First-principles data

* In6Rh3Sn (R-3m): r²SCAN magnetic moment 0.00 Bohr magnetons per atom
* Ce2N2BrCl (P4mm): HSE06 magnetic moment 0.00 Bohr magnetons per atom
* Dy2S5Zr (Pnma): r²SCAN (remark: 4f moments left out) magnetic moment 0.00 Bohr magnetons per atom
* BaCe4Rh5 (Cmcm): PBE magnetic moment 0.00 Bohr magnetons per atom
* AlBe4LiN4 (P21/m): r²SCAN magnetic moment 0.00 Bohr magnetons per atom
* NaGa4 (I4/mmm): r²SCAN magnetic moment 0.00 Bohr magnetons per atom
* ThPt2Al3 (P6/mmm): r²SCAN magnetic moment 0.00 Bohr magnetons per atom
* CSn2Ta2 (P-3m1): PBEsol magnetic moment 0.00 Bohr magnetons per atom
* Y3Al4C5 (P3m1): r²SCAN (remark: the magnetic order is undecided) magnetic moment 0.08 Bohr magnetons per atom
* Ba2ZnAs2 (Ibam): r²SCAN+rVV10 magnetic moment 0.00 Bohr magnetons per atom
* TlNbOBr4 (C2): r²SCAN+rVV10 magnetic moment 0.00 Bohr magnetons per atom
* Cu2SiSe3 (Cc): r²SCAN+rVV10 magnetic moment 0.00 Bohr magnetons per atom
* K2CdO2 (I4/mmm): r²SCAN magnetic moment 0.00 Bohr magnetons per atom
* Cu2GeS4Sr (I222): r²SCAN magnetic moment 0.00 Bohr magnetons per atom
* MnO7V2 (P312): r²SCAN+U magnetic moment 0.00 Bohr magnetons per atom
* delafossite AgAlO2 (R-3m): r²SCAN magnetic moment 0.00 Bohr magnetons per atom